Calculated properties

Q: What does DFT-LDA give for InAl4N5 in I-4?
A: The E_f is -1.4 eV atom⁻¹.

Q: What does GFN1-xTB (tight binding) give for WMo2S5Te in P3m1 (+1% biaxial strain in the (0001) plane) (remark: doubtful: it relaxed to a cell whose proportions differ from the given one's by over 8%)?
A: The wavenumber of the lowest-lying optical phonon at the Brillouin zone centre (negative if imaginary) is 20.30 1/cm.

Q: What does HSE give for Cd2PbZnSe4 in I-42m?
A: The E_f is -0.7 eV atom⁻¹.

Q: What does r²SCAN give for Ca6Si2SO in C2/m?
A: The electron effective mass m* is 0.26 m0.